Calculations on Pd₈Ti(001) [No. 139] (3.9 Å thick layer) with DFT (r2SCAN) yield an E_surf of 1.78 J/m2.
Calculations on the (001) surface of Ba4GeBr4 [C2/m] (10.0 Å film) with DFT-PBEsol yield an E_surf of 0.11 J/m2.